Compound & Space group & Case & Functional & Remark & Result \\
\hline
monoclinic hafnium oxide & P21/c & Mo_{i} center, charge -3, spin 1/2, about C1 symmetry, nucleus: Hf with 7 O at 2.04 to 2.25 Å, 4.4 Å from the atom with the most spin & hybrid DFT (HSE06) & hardly checked against measurements for such a metal; this charge is never the stable one; the orbital term is left out, and may be large; the isotropic part lacks core polarization & isotropic hyperfine coupling constant of ¹⁷⁷Hf 11.8 MHz; ¹⁷⁷Hf anisotropic hyperfine parameter b (A∥ = a + 2b) 0.65 MHz \\
neutral In–O bond hydrolysis in In(OH)F(H2O)–OIn(OH)2(H2O) (In2O3 cluster model) in water & - & 3 extra explicit H2O, pure water, hydrolysis reaction & ωB97M-V/SMD//B3LYP-D4 & this method missed its lab check; the metal has fewer neighbors than in many solids, so may react far more easily than its film; the metal may hold too few waters; ωB97M-V's barriers on metals are below measured ones; forms with a further bridge, which can be much lower, were left out & ΔG‡ at 25 °C (maximum rise in G from the reactants or any prior minimum) 46.3 kJ mol⁻¹; log10 of the per-bond transition state theory rate in s⁻¹ at 25 °C in pure H2O 4.7 \\
gas-phase dissociative electron attachment e⁻ + Co(MeCp)2 → Co(MeCp)⁻ + MeCp & - & - & r²SCAN-D4//ωB97X-D3(BJ) & not checked against measurements & thermochemical onset at 0 K 3.07 eV \\
non-crystalline InGaZnO4 & - & one H2 molecule, closest guest–host pair H···O at 1.95 Å, in one cell's bottleneck, bounded by a ring of 3 Ga, 1 In and 4 O and centred 1.88 Å from the nearest atom of the glass without the guest & r²SCAN+rVV10 & not checked against measurements; a learned potential made the glass; for the intact gas, which may also react with the glass & permeation barrier (highest point on the lowest-barrier path through the glass, relative to the free gas) 1.65 eV; bottleneck energy of the easiest diffusion path through the glass, relative to the most stable site 1.76 eV; zero-point contribution to the permeation barrier 0.18 eV \\
amorphous Ga2O3 (a-Ga2O3) & - & O atom (neighbours Ga at 1.84 Å (which has 4 O), Ga at 1.96 Å (5 O), Ga at 2.04 Å (4 O); 2.48 Å from the defect) at an O vacancy (charge 0; the missing O was bonded to 3 Ga; nearest metals Ga at 1.4 Å, Ga at 1.6 Å, Ga at 2.1 Å, Ga at 3.0 Å and Ga at 3.4 Å), broadening of 1 eV, energy axis shifted so the ZnO peak matches experiment & LAK with a full core hole on r²SCAN geometries & such values missed their lab check; a learned potential made the glass & O K-edge absorption threshold (taken at a cross-section of 0.25 Mb) 531.85 eV; O K-edge absorption centroid position in the 528–548 eV window 538.36 eV; O K-edge NEXAFS peak position (1st of 3) 533.6 eV; absorption peak position E_peak at the O K edge (peak 2 of 3) 538.5 eV; O K-edge XANES peak position (peak 3 of 3) 542.9 eV \\
surface reaction CH3CH2CH2CH(a) → CH3CH2CH2C(a) + H(a) on the Si termination of TiSi(210) (unit cell axes b < c < a) & - & - & harmonic transition-state theory on r²SCAN+rVV10//rev-vdW-DF2 & the same calculation in rev-vdW-DF2 missed its lab check on barriers & log10(k1/s⁻¹), forward step, T = 200 °C 3.9; log10(k1/s⁻¹), forward step, T = 300 °C 5.6; log10(k1/s⁻¹), forward step, T = 400 °C 6.7; log10 of the reverse rate constant in s⁻¹ at 300 °C, per site at unit coverages 8.2 \\
tetragonal titanium trialuminide & I4/mmm & migration of the hydrogen interstitial, quantum tunneling not included, unspecified crystallographic direction & r²SCAN + harmonic transition-state theory & not checked against measurements & ratio of the diffusion coefficient of deuterium to that of hydrogen at 100 °C 0.89; ratio of the diffusion coefficient of deuterium to that of hydrogen at 400 °C 0.78; ratio of the diffusion coefficient of deuterium to that of hydrogen at 800 °C 0.74 \\
W(001)/o-Hf0.5Zr0.5O2/W(001) capacitor with an excess of 6.0 O/nm² & - & W atom (bonded to 1 H at 1.97 Å, 2 O at 2.00 to 2.60 Å and 6 W at 2.68 to 3.29 Å; bonded to the added H; in the electrode's outer plane that the polarization points towards) at H on O's site (1.1 Å outside the electrode's outer plane that the polarization points towards) in a stack & LAK ΔSCF on r²SCAN geometries & atoms' shifts narrowly missed their lab check; one small model of the interface; the stack has a lower, rebuilt form; includes a wider rearrangement of the stack & EB(W 4f7/2) relative to EF, calibrated to one measured peak 31.37 eV; W 4f XPS chemical shift from the mean line of the electrode interior in the defect-free stack 0.33 eV \\
gaseous Mo(EtCp)(CO)2(NO) & - & name: dicarbonyl(ethylcyclopentadienyl)(nitrosyl)molybdenum & ωB97M-V//ωB97X-D3(BJ) & not checked against measurements; the double hybrid and the other functionals disagree & vertical IP 7.63 eV; AIE 7.27 eV \\
amorphous oxide with a metal composition of In:Ga:Zn = 5:1:3 & - & O atom (bonded to 4 Zn; 3.67 Å from the defect) at interstitial H (charge -1; as a hydroxyl; nearest metals Zn at 2.4 Å, Zn at 2.5 Å, In at 2.5 Å, In at 2.9 Å and In at 3.3 Å) & LAK on r²SCAN geometries & such values missed their lab check; a learned potential made the glass; it may ionize in a larger cell; metals trap two of the electrons, and in HSE06 such forms are almost never as stable as charge +1; includes a lasting rearrangement of the glass & C_Q(¹⁷O) 1.61 MHz \\
cubic beryllium telluride & F-43m & shear displacement of 1/2[1-10] across the (111) slip plane, glide-set plane & PBEsol on r²SCAN geometries & not checked against measurements & γ_usf with in-plane atomic positions held fixed and relaxation along the plane normal 2772 mJ/m² \\
otherwise hydrogen-covered, 2×1-reconstructed (001) surface of silicon & - & reaction SnH3* + H* → SnH2* + H2(g) (elimination from an adsorbed fragment; the group's H leaves with the other site's H) at the two atoms of one dimer (Ge-SnH3 and Ge-H), cell area 2.36 nm² & transition-state theory on rev-vdW-DF2//r²SCAN+rVV10 & not checked against measurements & base-10 logarithm of the rate constant in s⁻¹ for crossing the activation barrier at 400 °C 3.3; base-10 logarithm of the rate constant in s⁻¹ for crossing the activation barrier at 600 °C 5.8; base-10 logarithm of the rate constant in s⁻¹ for crossing the activation barrier at 800 °C 7.3; base-10 logarithm of the rate constant in s⁻¹ for crossing the activation barrier at 1000 °C 8.4 \\
pair of neutral S and Tl atoms in vacuum & - & lowest-lying state found, central collision (b = 0), energy in the centre-of-mass frame & scalar-relativistic LDA & not checked against measurements; lacks spin-orbit coupling, which matters here & distance of closest approach r0 at E = 1 eV 1.761 Å; distance of closest approach r0 at E = 3 eV 1.696 Å; distance of closest approach r0 at E = 10 eV 1.552 Å; distance of closest approach r0 at E = 30 eV 1.348 Å; distance of closest approach r0 at E = 100 eV 1.081 Å \\
(2×2)-O_fcc/Ir(111) at θ_O = 0.25 & - & O atom (bonded to C, and to Ir of the surface) of intact adsorbed HCOOH, θ = 0.98 nm⁻² & PBEsol ΔSCF on r²SCAN+rVV10 geometries & not checked against measurements & O 1s CLS vs. C-bonded O in gas-phase HCOOH (WF of the adsorbate-free surface added) -1.03 eV \\
amorphous In-Ga-Zn oxide (In:Ga:Zn = 1:2:1) & - & O atom (bonded to 2 In and 1 Ga; 3.70 Å from the defect) at an O vacancy holding two H (charge 0; as two H on metals; the missing O was bonded to 1 Ga and 3 Zn; nearest metals Zn at 1.7 Å, Zn at 1.9 Å, Zn at 1.9 Å, Ga at 2.4 Å and In at 3.5 Å) & LAK on r²SCAN geometries & such values missed their lab check; a learned potential made the glass; includes a lasting rearrangement of the glass & C_Q(¹⁷O) 5.03 MHz \\
hexagonal zirconium & P63/mmc & ⟨a⟩-type edge dislocation on the prismatic plane, b = 1/3⟨11-20⟩, line direction [0001], slip plane (1-100), dislocation dipole with 25 Å core separation & DFT (PBEsol) & not checked against measurements & min. ΔV_Voronoi/V_bulk at the core -4.2 %; maximum change in atomic Voronoi volume relative to bulk at the dislocation core 9.0 %; 25%-to-75% width of the edge component of the disregistry 12.5 Å \\
bare MgO(100) & - & C atom (bonded to 3 H and Al; one of 2 alike) of intact adsorbed AlMe3, coverage 0.71 per nm² & PBEsol ΔSCF on r²SCAN+rVV10 geometries & its lab check passed, but had no case like this & binding energy Eb of the carbon 1s level with respect to the vacuum level of the surface without adsorbates (calibrated to one measured line) 287.88 eV \\
fourth transition state in the aqueous cleavage of the Si-N bond of Si(NHSiH3)2(OH)-NHSiH3 (a cluster model of silicon nitride) by water (helped by H3PO4) & - & 3 further explicit waters, etchant at 1 mol/L, associative path; at this point: 2 H transfers & B3LYP-D4/C-PCM & - & Si(central)–N(leaving) bond length 1.991 Å; absolute value of the imaginary frequency 160 cm-1 \\
amorphous MoO3 with 4.1 × 10¹⁴ OH/cm² (model of Mo native oxide) & - & H2O adsorbed on a full inhibitor layer of (dimethylamino)trimethylsilane (bound by SiMe3(NMe2) + H* → SiC3H9* + C2H7N; 2.7 per nm²), surface cell area 1.46 nm² & r²SCAN+rVV10 & one patch of a glass that a learned potential made & minimum H(molecule)–O(surface) distance 1.88 Å; adsorbate net charge from Bader analysis -0.02 e \\
P-4m2 Si3Ge with 6.25% of the Ge atoms replaced by P (7.5×10²⁰ cm⁻³) & - & periodically doped ordered alloy, neutral impurities, r2SCAN cell parameters from before doping, excluding SOC & DFT (r2SCAN) & not checked against measurements & energy of the conduction valley at 0.33 of the way from Γ to Z relative to the band edge (undoped host) 0.189 eV; change on doping in the energy of the conduction valley at 0.33 of the way from Γ to Z relative to the band edge 0.007 eV \\
Pca2₁ HfO2 with 6.25% Ti on the cation sites & - & (001) film, -1% biaxial strain, one Hf30Ti2O64 SQS & DFT (r2SCAN) & not checked against measurements & average clamped static dielectric constant 22.8; static relative permittivity εr along the film normal at constant strain 23.5; ε∞ (mean) 4.85; κ along the long axis a (static, fixed strain) 20.2; b-axis static k value at fixed strain 24.6; clamped static relative permittivity along the polar axis c 23.5 \\
MoP & P-6m2 & free-standing 1.78 nm thick (11-20) film, 11 atomic layers, 300 K, current along [1-100] & DFT (r2SCAN) & not checked against measurements; magnetic here, unlike the bulk, perhaps spuriously; functionals differ widely on its moments & Sharvin conductance per unit width 8.54 G₀/nm; ballistic electrical conductance divided by cross-section area 0.372 ×10¹⁵ S/m²; ratio of ballistic conductance per cross-sectional area to that of the bulk 0.627; conductivity normalised by its bulk value at the same constant τ 0.422; G↑/(G↑ + G↓) in the ballistic limit (↑ = majority spin) 50 % \\
Ni(CO)3···NH3 precursor complex on the gas-phase oxidative-addition pathway to NiH(NH2)(CO)3 & - & multiplicity = 1 & PW6B95-D3(BJ)//ωB97X-D3(BJ) & not checked against measurements & ΔH_298 with respect to the isolated reactants -47.4 kJ mol⁻¹ \\
diamond cubic Si & Fd-3m & vacancy of Si next to interstitial H, charge 0, spin 1/2, about Cs symmetry, nucleus: Si with 3 Si at 2.35 to 2.49 Å, 3.72 Å from the atom with the most spin, mean of 2 alike & DD-PBE0 on HSE06 geometries & the isotropic part lacks core polarization & ²⁹Si isotropic hf coupling (Axx + Ayy + Azz)/3 -28.3 MHz; anisotropic ²⁹Si hyperfine constant b (A∥ = a + 2b) -1.92 MHz \\
Si–Si bond oxidation by H2O2 in the presence of NH3 in water (Si(SiH3)F2-SiH3 cluster model of Si) & - & stepwise oxidation mechanism, with 3 additional explicit waters, etchant as a preformed complex at 1 M & r²SCAN-D4/SMD//B3LYP-D4 & this method missed its lab check & ΔG‡ at 25 °C (maximum rise in G from the reactants or any prior minimum) 20.7 kJ mol⁻¹; log10 of the Eyring rate constant per bond (s⁻¹) at 25 °C and 1 M preassociated etchant 9.2 \\
monoclinic zirconia & P21/c & Ti_{Zr} center, charge +1, spin 1/2, about C1 symmetry, nucleus: O with 3 Zr at 2.03 to 2.21 Å, 2.78 Å from the atom with the most spin & DD-PBE0 on HSE06 geometries & a lower, rearranged state exists & ¹⁷O A_iso -6.33 MHz; anisotropic ¹⁷O hyperfine coupling constant b (A∥ = a + 2b) -6.90 MHz; ¹⁷O nuclear quadrupole coupling e²Qq/h -1.24 MHz; atomic spin population (Voronoi partitioning) 0.039 electrons \\
gaseous SbHF2 & - & name: difluorohydridoantimony & ωB97X-D3(BJ) & - & zero-point vibrational energy (ZPVE) 0.300 eV \\
H diffusion along the Σ3(111)[1-10] symmetric tilt GB in fcc Rh & - & - & DFT (r2SCAN) & this method missed its lab check & segregation energy from the Rh lattice interior, most stable bulk site as reference (negative = stable segregation) 0.00 eV \\
CH2NC(ads) → CH2(ads) + CN(ads) on CoSi2(111) with Si termination & - & - & optB88-vdW//rev-vdW-DF2 & not checked against measurements & ΔE of reaction with adsorbates at infinite separation -0.18 eV \\
gas-phase reaction TeMe(OtBu) → TeMe + OtBu & - & - & CCSD(T)//PBE0-D3(BJ) & not checked against measurements; spin-orbit coupling is treated only roughly & bond dissociation energy at 298 K (as an enthalpy) 223.5 kJ mol⁻¹ \\
CdS & P63mc & interstitial Li at the I2 stacking fault on (0001), charge +1 & DFT (r2SCAN) & not checked against measurements & minimum segregation energy over sites in the planar fault, for the side of the polar fault on which the defect has the lower energy, negative if bound to the fault -0.190 eV \\
first intermediate in the aqueous cleavage of the Si-O bond of Si(OSiH3)(OH)2-OSiH3 (a cluster model of SiO2) by HF with H3O⁺ & - & 3 further explicit waters, etchant at 1 mol/L, its parts already together, associative path; at this point: adduct & B3LYP-D4/C-PCM & - & Si(central)–O(leaving) bond length 1.646 Å; new-bond length d(Si–F) 1.706 Å; ∠(new bond, bond to LG) 94 ° \\